First-principles data

Within r²SCAN+rVV10, Ta(NtBu)(NEt2)3 adsorbed on Si(110), with one H on each top Si atom (adsorbed as the whole molecule, 0.60 per square nanometre) is found to have a total Bader charge summed over the adsorbate atoms, net of nuclear charge of -0.02 e and an adsorption-induced vacuum level shift of -0.18 eV.

Al(CH₃)₂Cl adsorbed on the Al-terminated (100) face of RuAl after preadsorption of 6.5 CH₃ species per nm² (slab cell with a surface area of 1.07 nm²) was studied in rev-vdW-DF2 (remark: an adsorbed state may be short-lived), where its q_Bader(ads) equals -0.02 e, its adsorbate-induced work function change equals 0.56 eV and its highest harmonic vibrational frequency of the adsorbate equals 3006 cm-1.

Within rev-vdW-DF2, HCOOH adsorbed on the MeCp-precovered Rh(211) surface (1.7 MeCp/nm²) (slab cell with a surface area of 1.78 nm²) (remark: the layer has a lower arrangement that the search missed) is found to have a q_Bader(ads) of -0.06 e, an adsorbate-induced work function change of -0.16 eV and a highest harmonic vibrational frequency of the adsorbate of 2992 cm-1.

H₂O on Ir(111) at an initial Cp coverage of 1.9 nm⁻² (slab cell with a surface area of 1.61 nm²) was studied in rev-vdW-DF2 (remark: the layer rearranges into a lower form than its reference), where its q_Bader(ads) equals 0.02 e, its adsorbate-induced work function change equals -0.07 eV and its highest harmonic vibrational frequency of the adsorbate equals 3541 cm-1.

Within r²SCAN+rVV10, RuCp2 adsorbed on AlN(10-10), with one F on each top Al and one H on each top N (adsorbed as the whole molecule, 1.08 per square nanometre) is found to have a total Bader charge summed over the adsorbate atoms, net of nuclear charge of 0.04 e and an adsorption-induced vacuum level shift of -0.38 eV.

Within rev-vdW-DF2, MoHCp(CO)3 adsorbed on Mo(110) precovered with 9.1 CO per nm² (slab cell with a surface area of 1.75 nm²) is found to have a q_Bader(ads) of -2.13 e, an adsorbate-induced work function change of -0.63 eV and a highest harmonic vibrational frequency of the adsorbate of 3163 cm-1.

Within rev-vdW-DF2, AlCl₄ adsorbate on NiAl(100), Al-terminated (remark: some starts fell apart, so it may be short-lived) is found to have a q_Bader(ads) of -2.06 e, a ΔΦ upon adsorption (1 adsorbate per 1.0 nm²) of 0.94 eV and a highest harmonic vibrational frequency of the adsorbate of 514 cm-1.

NH2 adsorbed on Ru(0001) precovered with 13.8 O per nm² (1.02 nm² cell) was studied in rev-vdW-DF2 (remark: the layer rearranges into a higher form than its reference, and a lower one may exist), where its q_Bader(ads) equals -0.14 e, its adsorbate-induced work function change equals -0.68 eV and its highest harmonic vibrational frequency of the adsorbate equals 3412 cm-1.